Q: What does LDA give for Al5GaIn2S4Se2Te2 [No. 8] (remark: doubtful: the gap is so narrow that the bands may be inverted)?
A: The electron effective mass is 0.45 m_0.

Q: What does TASK give for a 2D sheet of BrH3O [No. 160] (1-layer) (remark: doubtful: the result may have an error that comes from the set-up or the analysis)?
A: The electron effective mass is 0.87 m_0.

Task: estimate the r2SCAN+SOC result for Cu2S4Tl2Zr [No. 12].
Answer: electron effective mass 0.49 m_0

Q: What does GGA-PBEsol give for As4LaLuNa6 [No. 12] (remark: doubtful)?
A: The electron effective mass is 0.15 m_0.